ordered Ta₁.₅Nb₀.₅VC₃ [P3m1, No. 156], neutral carbon vacancy defect (site 1 of 6), 48-atom cell
functional: GGA-PBEsol
density of states N(E) averaged over approximately E_F ± 0.4 eV: 0.413 states/eV per atom

TiW₂NbO₈ (010) surface [Cmmm, No. 65], 10.3 Å film
functional: r²SCAN
surface energy γ: 1.32 J m-2

Pd₃Al [P4/mbm, No. 127]
functional: GGA-PBEsol
density of states N(E) averaged over approximately E_F ± 0.4 eV: 0.630 states/eV per atom

SrIrGe₃ (100) surface [I4mm, No. 107], 6.7 Å film
functional: r²SCAN
mean NN distance: 2.607 angstrom
geometric slab thickness excluding atomic radii: 4.674 angstrom
min. internuclear distance: 2.404 angstrom

HfAuAg [P4/mmm]
functional: vdW-DF
remark: doubtful: it includes the strain energy of another functional's geometry
formation energy: -0.21 eV per atom

InAlB2P4 [Pmm2]
functional: r²SCAN
cell length a: 3.536 angstrom
lattice constant b: 7.081 angstrom
cell parameter along the c axis: 5.382 angstrom

ordered Si₀.₂₅Ge₀.₇₅O₂ [P2₁2₁2, No. 18]
functional: HSE
calculated band gap: 5.96 eV

VCo₃ (0001) surface [P6₃/mmc, No. 194], 12.0 Å film
functional: r²SCAN
remark: doubtful
magnetization M: 0.55 μB/atom

Ni₈Sb (001) surface [I4/mmm, No. 139], 3.6 Å film
functional: PBEsol+SOC
WF: 4.85 eV

MgFeIr₂ (110) surface [Fm3̄m, No. 225], 8.5 Å film
functional: GGA-PBEsol
mean NN distance: 2.559 angstrom
geometric slab thickness excluding atomic radii: 7.331 angstrom
min. internuclear distance: 2.529 angstrom

K2CdO2 [Pbcn], Sr substituting for K, 1 in 16
functional: HSE
calculated largest gap near E_F: 2.414 eV
calculated gap between the highest occupied and lowest unoccupied levels: 0.000 eV

Al2BPAs2 [P3m1], (11-20) surface, 9.4 Å film
functional: DFT-LDA
remark: doubtful: it includes the strain energy of another functional's geometry
surface energy γ: 0.52 J m-2

lithium sulfide (112̄0) surface [P6₃/mmc, No. 194], 7.8 Å film
functional: DFT-LDA
electron affinity: 2.04 eV

Zr₆FeAs₂ [P31m, No. 157], arsenic-site germanium, 1 in 6
functional: DFT-LDA
density of states N(E) averaged over approximately E_F ± 0.4 eV: 0.951 states/eV per atom

SmC₃O₆H₃ [R3m, No. 160], neutral lithium at an interstitial site, 26-atom cell, from the pure elements
functional: MACE-MPA-0 (machine-learned potential)
defect formation energy: -0.87 eV

ordered PdSnTe₂.₅Se₁.₅ [P1, No. 1]
functional: HSE
density of states N(E) averaged over approximately E_F ± 0.4 eV: 0.402 states/eV per atom

GaAl2P2Sb [Imm2], Bi substituting for Sb, 1 in 5
functional: AM05
calculated largest gap near E_F: 0.652 eV
calculated gap between the highest occupied and lowest unoccupied levels: 0.652 eV

ReAl₁₂ (001) surface [Im3̄, No. 204], 11.2 Å film
functional: GGA-PBEsol
surface energy γ: 1.39 J m-2

Y₈Pt₃PSe₄ [R3̄m, No. 166], neutral selenium vacancy defect (site 2 of 2), 32-atom cell, from the pure elements
functional: r²SCAN+SOC
remark: doubtful: it includes the strain energy of another functional's geometry
defect formation energy: 4.63 eV

Ba2Ag3ZnAl4 [P-4m2], neutral Zn-on-Al antisite (site 3 of 3), 30-atom cell
functional: GGA-PBEsol
density of states N(E) averaged over approximately E_F ± 0.4 eV: 0.579 states/eV per atom

Na₂H₄AlO₄Cl [P4/nmm, No. 129], neutral sodium vacancy defect, 48-atom cell
functional: r²SCAN
net spin magnetization integrated over the cell: 1 μB
highest spin moment of any atom: 0.065 μB

NaCaLuH₆ [P6̄, No. 174], neutral hydrogen vacancy defect (10-fold site), 27-atom cell
functional: HSE
average outward displacement of the defect's nearest neighbors: -0.011 angstrom
maximum atomic displacement in the host lattice: 0.052 angstrom

SrMgPd₂Ga [I4̄m2, No. 119], neutral palladium on the gallium site, 25-atom cell
functional: r²SCAN
density of states N(E) averaged over approximately E_F ± 0.4 eV: 0.409 states/eV per atom

iron digermanide [I4/mcm, No. 140]
functional: DFT-LDA
density of states N(E) averaged over approximately E_F ± 0.4 eV: 0.624 states/eV per atom
spin polarization near the Fermi level: -30.58 %
highest spin moment of any atom: 1.167 μB
observed: ordered moment 1 μB (for Fe, 4.2 K, approximate)

BaZnIn₃ (100) surface [I4mm, No. 107], 9.4 Å film
functional: r²SCAN
mean NN distance: 2.944 angstrom
geometric slab thickness excluding atomic radii: 7.502 angstrom
min. internuclear distance: 2.735 angstrom

LaAlB2O6 [R-3], Y substituting for La, 1 in 4
functional: HSEsol
calculated largest gap near E_F: 7.116 eV
calculated gap between the highest occupied and lowest unoccupied levels: 7.116 eV

Au₆Ag₂Ge (010) surface [Cmmm, No. 65], 7.0 Å film
functional: HISS
remark: doubtful: it includes the strain energy of another functional's geometry
surface energy γ: 0.97 J m-2

NiSn₆Bi (110) surface [C2/m, No. 12], 17.1 Å film
functional: HSE
density of states N(E) averaged over approximately E_F ± 0.2 eV: 0.357 states/eV per atom

VPd₁₂ [Im3̄, No. 204], palladium-site zinc, 1 in 24
functional: WC
density of states N(E) averaged over approximately E_F ± 0.4 eV: 1.134 states/eV per atom

Ag₃TeSeS₂F [Cm, No. 8]
functional: M06-HF
median of the optical transition energies: 11.80 eV

trivanadium heptoxide [Pmmn, No. 59], neutral vanadium vacancy defect (7-fold site), 40-atom cell
functional: r²SCAN+D3(BJ)
net spin magnetization integrated over the cell: 1 μB
highest spin moment of any atom: 0.822 μB

Ag₆Cu₃Al₂Sn₄ [C2/m, No. 12]
functional: MACE-MPA-0 (machine-learned potential)
remark: doubtful: it includes the strain energy of another functional's geometry
formation energy: 0.10 eV per atom